DFT results

Sr2MnFeO4 [I-42m] was studied in r2SCAN+U+rVV10, where its formation energy from the elements equals -2.4 eV/atom.
Lu3TaO7 [Pnma, #62] was studied in r2SCANh, where its formation energy from the elements equals -3.7 eV/atom.
Within GGA-PBE, Mn2CrSi [Fm-3m, #225] is found to have a formation energy from the elements of -0.3 eV/atom.
Cs3BP2 [Immm] was studied in r2SCAN+rVV10, where its formation energy from the elements equals -0.6 eV/atom.
Within r2SCAN meta-GGA, K7Mn2O6Br3 [Cm] is found to have a formation energy from the elements of -1.9 eV/atom.
Within r2SCAN meta-GGA, Cu2CoMnS4 [I-42m] is found to have a formation energy from the elements of -0.5 eV/atom.
Rb3ErO3 [C2/m, #12] was studied in r2SCAN meta-GGA, where its formation energy from the elements equals -2.1 eV/atom.
Na2U3F12 [P3, #143] was studied in GGA-PBEsol, where its formation energy from the elements equals -3.3 eV/atom.
NaPb2PdF11 [Cm, #8] was studied in r2SCAN meta-GGA, where its formation energy from the elements equals -2.1 eV/atom.
Within r2SCAN meta-GGA, LuAuBi [Pnma, #62] is found to have a formation energy from the elements of -0.6 eV/atom.
NaCa3LaSb4 [P21, #4] (no spin) was studied in r2SCAN+rVV10, where its formation energy from the elements equals -1.1 eV/atom.
SrPd3Ga2 [P6/mmm] was studied in r2SCAN meta-GGA, where its formation energy from the elements equals -0.8 eV/atom.